First-principles data

We ran HSE on interstitial F complexed with an As-for-N substitution (F_{i}–As_{N}) in alpha-gallium mononitride (charge 0, spin 1/2, about Cs symmetry, nucleus: Ga with 3 N at 1.93 to 1.95 Å, 1 F at 2.15 Å and 1 As at 2.40 Å, 2.4 Å from the atom with the most spin) (remark: this charge is never the stable one; the isotropic part lacks core polarization) and found that its isotropic hyperfine parameter a(⁶⁹Ga) is 33.5 MHz and its b(⁶⁹Ga) (axial hf term, A∥ = a + 2b) is 22.0 MHz.
We ran HSE06-D3(BJ)//r2SCAN+rVV10 on the reaction Sc(PEt3)* + 3 F* → Sc vacancy + ScF3(PEt3)(g) at a top Sc atom (originally bonded to 5 F) on ScF3(100) at its fivefold site (1.62 nm² cell) (remark: not checked against measurements; includes a rearrangement of the surface; the vacancy's form may be peculiar to r2SCAN+rVV10) and found that its E_des of the etch product is 6.23 eV.
When interstitial N in MgZn3Se4 (space group P-43m) (an ordered alloy) is calculated with r2SCAN with HSE06 band edges (remark: a lower state may be missing), the no-phonon line energy for hole trapping by the defect in charge state -1 is 1.81 eV, the relaxation energy E_rel (hole capture, initial charge -1) is 0.96 eV, the avg. phonon energy (h⁺ capture at q = -1) is 25 meV, the classical barrier for nonradiative hole capture in charge state -1 is 0.19 eV and the full width at half maximum of the emission band at 300 K for hole capture at charge -1 is 0.54 eV.
We ran GGA-PBEsol on the band of the Hf-O stretch of O bonded to Hf and Zr (one mode per cell) at the reacting site before the step O-H* + O-HfCl3* → (O)2HfCl2* + HCl (earlier: HfCl4 binds at O-H and loses Cl as HCl) on hydroxylated m-ZrO2(-111) surface at a bridging OH coverage of 4.5 nm⁻² (1.3 nm² surface cell) (remark: such values missed their lab check in r2SCAN+rVV10) and found that its wave number (harmonic) is 722 1/cm.
When an N atom (bonded to 2 C and Si) of intact adsorbed SiH2(NEt2)2 on amorphous Al2O3 with 7.2 OH per nm² (coverage 0.45 per nm²) is calculated with PBEsol ΔSCF on r2SCAN+rVV10 geometries (remark: not checked against measurements; one small patch, and a learned potential made the glass; the surface is metastable, as it has a lower form), the N 1s CLS vs. N bonded to 2 C and Si in gaseous SiH2[N(C2H5)2]2 is 0.16 eV.
When the O atom (of those within 4 Å) whose 1s level changes most at an O vacancy (charge 0) in a-InGaZnO (In:Ga:Zn = 1:3:2) is calculated with r2SCAN with half a core hole (remark: such values missed their lab check; a learned potential made the glass; some sites include a lasting rearrangement of the glass), the ΔE_onset at the O K absorption edge (same atom, with defect minus without), mean over 32 sites is -0.30 eV, the chemical shift of the O K absorption edge onset relative to the same atom with no defect (bottom of the range over 32 sites) is -1.10 eV, the defect-induced shift of the O K-edge XAS onset for the same atom (highest of 32 sites) is 0.29 eV, the 1σ scatter of the energy shift of the O K-edge XAS onset over 32 sites is 0.41 eV, the shift in the O K-edge absorption threshold from that of the same atom with no defect, average of the 10 sites with bonds to 2 gallium and 1 zinc atoms is -0.27 eV and the shift in the O K-edge absorption threshold from that of the same atom with no defect, average of the 5 sites with bonds to 1 gallium and 3 zinc atoms is -0.12 eV.
When a single Pd adatom at a close-packed step of V(110) is calculated with transition-state theory on PBEsol (remark: the same calculation in r2SCAN+rVV10 missed its lab check on barriers), the jump rate per path over the step edge to the lower terrace at 25 °C is 7e-08 s⁻¹, the jump rate per path over the step edge to the lower terrace at 100 °C is 0.00056 s⁻¹, the jump rate per path over the step edge to the lower terrace at 250 °C is 16 s⁻¹ and the jump rate per path over the step edge to the lower terrace at 400 °C is 4600 s⁻¹.
When a Zn atom (bonded to 4 O; 2.60 Å from the defect) at an O vacancy (charge 0; the missing O was bonded to 1 Ga and 3 Zn; nearest metals Zn at 1.2 Å, Ga at 1.9 Å, Zn at 2.3 Å, Zn at 2.6 Å and Zn at 3.6 Å) in a-InGaZnO (In:Ga:Zn = 2:1:2) is calculated with r²SCAN (remark: not checked against measurements; a learned potential made the glass; with the core hole its sign may differ), the Zn 1s BE shift (initial state only) vs. mean Zn BE of the defect-free film is 0.66 eV and the initial-state contribution to the Zn 1s binding energy shift, referenced to the same atom with no defect present is 0.48 eV.
We ran GGA-PBEsol on HfO2:Ce (Pca2₁, Ce on 12.5% of cation sites) (one Hf28Ce4O64 quasi-random supercell as a single-domain (001) film, equibiaxial strain of -2%, Voigt axes set with 1 on the long axis and 3 on the polarization vector counted from the fluorite structure) (remark: not checked against measurements) and found that its piezoelectric constant e33 is -0.82 C m⁻², its piezoelectric constant e31 is -0.68 C m⁻², its piezoelectric constant e32 is -1.28 C m⁻², its piezoelectric constant e15 is 0.06 C m⁻² and its piezoelectric constant e24 is 0.81 C m⁻².
We ran r2SCAN ΔSCF on r2SCAN+rVV10 geometries on a Se atom (bonded to 2 H, and to Ir of the surface) of intact adsorbed H2Se on adsorbate-free Ir (111) facet (coverage = 0.98/nm2) (remark: its lab check passed, but had no case like this; its calibration, in a metal, may not carry over; at best metastable, as a reacted form is lower) and found that its Se 3d5/2 BE (vs. EF, one-point calibration to experiment) is 56.19 eV.
When a C atom (bonded to 3 H and C; one of 4 alike) of intact adsorbed Hf(NEtMe)4 on adsorbate-free W (110) facet (coverage = 0.67/nm2) is calculated with r2SCAN ΔSCF on r2SCAN+rVV10 geometries (remark: not checked against measurements; the hole is probably overscreened in this small cell; a charge-transfer final state, so the main line may lie higher), the core-level C 1s binding-energy shift (relative to C bonded to 3 H and C in gaseous Hf(NEtMe)4, after adding the adsorbate-free surface's work function) is 0.20 eV and the final-state (screening) part of the C 1s shift (relative to C bonded to 3 H and C in gaseous Hf(NEtMe)4, after adding the adsorbate-free surface's work function) is -1.63 eV.
When one impact of a neutral 50 eV Ar atom on rearranged form of bare β-Si3N4(0001) (incident at 55° from the normal, on a line that passes 0.82 Å from N 0.5 Å below the top and 1.53 Å from Si 1.9 Å below the top, slab at 0 K) is calculated with r²SCAN (remark: not checked against measurements; one trajectory, not a mean), the energy of the relaxed post-impact slab and all outgoing species at rest, relative to the initial slab plus the isolated projectile is 5.68 eV.
When an O atom (bonded to 3 In and 1 Ga; 2.61 Å from the defect) at an O vacancy holding one H (charge +1; as H on metal; the missing O was bonded to 1 In, 2 Ga and 1 Zn; nearest metals Ga at 1.8 Å, Zn at 1.8 Å, In at 2.2 Å, Ga at 2.9 Å and In at 3.7 Å) in a-InGaZnO (In:Ga:Zn = 2:1:1) is calculated with HSE06 on r2SCAN geometries (remark: such values missed their lab check; a learned potential made the glass; the sign means little, as η is near 1), the ¹⁷O quadrupolar coupling constant C_Q is 1.74 MHz.
When α-quartz SiO2(10-10) with 7.6 vicinal silanols per nm², after adsorbing 4.6 HF per nm² (1.31 nm² cell) is calculated with RPBE//r2SCAN+rVV10, the vacuum potential energy step change from the unmodified surface, relative to the deep-slab potential is 0.22 eV.
We ran r²SCAN on an Ag-for-Hf substitution (AgHf) in HfC (hafnium(IV) carbide) (space group Fm-3m) (chemical potentials bounded by the elemental phases or spontaneous vacancy formation, competing compounds not considered) (remark: not checked against measurements) and found that its solution energy of Ag under Hf-rich conditions, relative to bulk Ag is 6.95 eV and its solution energy of Ag under C-rich conditions, relative to bulk Ag is 5.50 eV.
We ran rev-vdW-DF2 on the elementary step SiHI2* → SiI2* + H* on the Si termination of Mo3Si(110) at 5.9 nm⁻² O precoverage (supercell area of 1.35 nm²) and found that its Si–H distance in the transition state, breaking bond is 3.24 angstrom, its magnitude of the imaginary vibrational wavenumber at the saddle point, slab kept rigid is 494 1/cm, its Bader charge on the adsorbate in the transition state (net) is -0.80 e and its ΔE_ZPE‡ for the forward reaction is -0.05 eV.
When interstitial Ru (Ru_{i}) in Dy2O3 (dysprosium(III) oxide) (space group Ia-3) (each chemical potential set to the energy per atom of the pure element) is calculated with r2SCAN with HSE06 band edges (remark: a lower state may be missing; the guest's 4f shell is frozen; not checked against measurements), the defect formation energy with EF halfway between the VBM and CBM is 3.01 eV and the q minimizing the formation energy E_f(q) at EF = Eg/2 above the VBM is 2 e.
When an O atom (bonded to 2 Ga and 1 Zn; 3.19 Å from the defect) at interstitial H (charge +1; as a hydroxyl; nearest metals Zn at 2.4 Å, Ga at 2.6 Å, In at 2.7 Å, Ga at 2.9 Å and Ga at 3.3 Å) in a-InGaZnO (In:Ga:Zn = 1:4:1) is calculated with r²SCAN (remark: not checked against measurements; a learned potential made the glass; without the cell's charged background, about 0.2 eV higher per unit of positive charge; with the core hole its sign may differ), the O 1s BE shift (initial state only) vs. mean O BE of the defect-free film is -0.38 eV and the initial-state contribution to the O 1s binding energy shift, referenced to the same atom with no defect present is 0.03 eV.
We ran ωB97M-V//r2SCAN+rVV10 on the ligand transfer F* + SiCl(CH3)3 → Cl* + SiF(CH3)3, which hands Cl to a top Al atom (originally bonded to 4 F and 2 O) on amorphous-phase AlOF (1.39 nm² supercell) (remark: not checked against measurements; one site of one small amorphous model; the starting site has a lower form) and found that its energy of the most stable bound state found, relative to the separated reactants is -1.59 eV and its reaction energy from the most strongly bound state found to the separated products is 1.50 eV.
When the surface reaction SiCl4* → SiCl3* + Cl* on silicon-terminated tetragonal WSi2(112) precovered with 4.8 CH3/nm² (supercell area of 1.24 nm²) is calculated with RPBE//rev-vdW-DF2 (remark: only an estimate, as no saddle converged; the reactant is unbound in this method, so this means little), the energy barrier for the surface reaction from the adsorbed initial state is 2.32 eV.
When an In-for-Ga substitution complexed with a Fe-for-Ga substitution (InGa–FeGa) in beta-gallia (charge 0, spin 5/2, on the Ga site with 6 O at a mean 2.00 Å and the Ga site with 6 O at a mean 2.00 Å, about C1 symmetry, nucleus: In with 6 O at 2.08 to 2.19 Å, part of the defect, 3.1 Å from the atom with the most spin) is calculated with r2SCAN on HSE06 geometries, the ¹¹⁵In nuclear quadrupole coupling constant is 97.6 MHz and the Voronoi atomic spin population ρ is 0.003 electrons.
We ran HSE06 on r2SCAN geometries on an H atom (neighbours Zn at 1.68 Å (which has 4 O), In at 1.94 Å (5 O); nearest O at 2.27 and 2.52 Å) at interstitial H (charge -1; as H on metal; nearest metals Zn at 1.7 Å, In at 1.9 Å, In at 2.7 Å, In at 3.3 Å and Ga at 3.3 Å) in a-InGaZnO (In:Ga:Zn = 5:1:3) (remark: such values missed their lab check, which had only other elements; a learned potential made the glass; usually not the lowest form at this charge; the sign means little, as η is near 1) and found that its C_Q(²H) is 0.038 MHz and its EFG asymmetry parameter η is 0.90.
When the reaction CoCp(CO)2* → Co(cyclo[CCHCHCHCH])(CO)2* + H* on Co/Si-terminated CoSi(100) precovered with 1.9 (Cp) per nm² (supercell area of 1.56 nm²) is calculated with harmonic transition-state theory on r2SCAN+rVV10//rev-vdW-DF2 (remark: the same calculation in rev-vdW-DF2 missed its lab check on clean surfaces' barriers; the energy of spin polarization is rev-vdW-DF2's; an adsorbed state may be short-lived; the slab's lower magnetic state isn't used; may be too fast, as any rise to the separated fragments isn't counted), the log10 of the forward rate constant in s⁻¹ at 200 °C is 11.1, the log10 of the forward rate constant in s⁻¹ at 300 °C is 11.5 and the log10 of the forward rate constant in s⁻¹ at 400 °C is 11.8.
When Sr on Sc's site in cubic Sc2O3 (space group Ia-3) (on the 8a site with 6 O neighbours at a mean 2.12 Å) is calculated with r²SCAN (remark: a lower state may be missing), the N_unpaired (q = 0) is 1 and the N_unpaired (q = -1) is 0.0.
When an N atom (bonded to H, and to O and 2 Hf of the surface) of intact adsorbed NH on amorphous HfO2 bearing 6.7 OH groups per square nanometer (coverage = 0.84/nm2) is calculated with r2SCAN+rVV10 (remark: one small patch, and a learned potential made the glass; a bond of the surface opens), the bond length d(N-H) is 1.02 angstrom, the adsorbate–substrate bond distance d(N–O) is 1.45 angstrom, the adsorbate–substrate bond distance d(N–Hf) is 2.21 angstrom and the Δz above the uppermost heavy atom of the adsorbate-free surface is -2.2 angstrom.
We ran LAK on r2SCAN geometries on an O atom (bonded to 2 In and 2 Ga; 3.72 Å from the defect) at an O vacancy holding two H (charge +2; as one H on metal and a hydroxyl; the missing O was bonded to 4 In; nearest metals In at 2.1 Å, In at 2.3 Å, In at 2.3 Å, In at 2.6 Å and Ga at 3.5 Å) in a-InGaZnO (In:Ga:Zn = 3:1:2) (remark: such values missed their lab check; a learned potential made the glass) and found that its ¹⁷O quadrupolar coupling constant C_Q is 3.35 MHz.
We ran r²SCAN on Nb diffusion via vacancies in ZrC (zirconium(IV) carbide) (space group Fm-3m) (substituting for Zr, as a complex with a vacant Zr site) and found that its niobium Bader net charge in the minimum-energy state is 1.74 e, its μ(Nb) in the lowest-energy state is 0.06 Bohr magnetons, its relaxation volume Ω_rel of the lowest-energy state is -0.7 Å^3 and its d_min(Nb-C) in the lowest-energy configuration is 2.06 angstrom.
When an O atom (bonded to 3 In; 3.47 Å from the defect) at an O vacancy (charge +2; the missing O was bonded to 4 In; nearest metals In at 2.1 Å, In at 2.2 Å, In at 2.4 Å, In at 2.7 Å and In at 3.2 Å) in In-Ga-O in the amorphous phase (In:Ga at. ratio 2:1) is calculated with LAK on r2SCAN geometries (remark: such values missed their lab check; a learned potential made the glass), the ¹⁷O quadrupolar coupling constant C_Q is 4.04 MHz.
We ran DD-PBE0 on HSE06 geometries on a Zr-for-Al substitution complexed with a Ca-for-Al substitution (ZrAl–CaAl) in wurtzite aluminium nitride (space group P63mc) (charge -1, spin 1/2, about Cs symmetry, nucleus: Al with 4 N at 1.84 to 1.90 Å, 3.21 Å from the atom with the most spin, mean of 2 alike) (remark: the isotropic part lacks core polarization) and found that its a_iso(²⁷Al) is 35.7 MHz and its ²⁷Al dipolar hyperfine coupling b (A∥ = a_iso + 2b) is 1.97 MHz.
When the etch step (*Ge)(*GeCl)(*Si)SiCl → (*Ge)(*Si)SiCl2 + *Ge (Cl moving from its neighbour; once the site has reacted with 1 Cl2) on unpassivated Si0.5Ge0.5(100), p(2×2) buckled-dimer reconstruction (cell area 1.22 nm²) is calculated with r2SCAN+rVV10 (remark: one random arrangement of the alloy), the dipole change Δμ per cell along the outward surface normal (TS minus starting surface) is 0.10 e Å, the q_Hirshfeld(reacting Si, TS) is 0.12 e, the q_Hirshfeld(reacting Ge, TS) is 0.09 e, the q_Hirshfeld(reacting Cl, TS) is -0.09 e and the change in surface-normal dipole per cell with products adsorbed vs. the pre-reaction surface (outward positive) is 0.10 e Å.
When an O atom (neighbours Zn at 1.92 Å (which has 3 O), Zn at 1.96 Å (4 O), Zn at 2.03 Å (3 O), In at 2.35 Å (5 O); 2.66 Å from the defect) at an O vacancy (charge 0; the missing O was bonded to 1 Ga and 3 Zn; nearest metals Zn at 1.4 Å, Ga at 1.6 Å, Zn at 2.4 Å, Zn at 2.6 Å and Zn at 3.3 Å) in a-InGaZnO (In:Ga:Zn = 1:3:6) is calculated with r2SCAN with half a core hole (remark: such values missed their lab check; a learned potential made the glass; includes a lasting rearrangement of the glass), the O K-edge absorption onset shift relative to the same atom without the defect is -0.38 eV and the O K-edge XAS spectral centroid relative to that of the same atom in the absence of the defect is -0.18 eV.
We ran r2SCAN+rVV10 on rev-vdW-DF2 geometries on an ordered monolayer of the phosphonic acid C6H7O3P (R-PO(OH)2 → RPO3H* + ½ H2, R = phenyl) on bare TiC(100) (remark: this kind of calculation missed its lab check) and found that its energetically most favorable coverage on a per-molecule basis (out of 3.06, 3.57 and 4.29) is 3.57 molecules/nm².